Calculated properties

Compound; Space group; Theory; Undoped a-axis Seebeck coefficient at 900 K [uV/K]; Intrinsic Seebeck coefficient along the c axis at 900 K [uV/K]
Mg3BN3; P63/mmc; r2SCAN+SOC; -737; -1028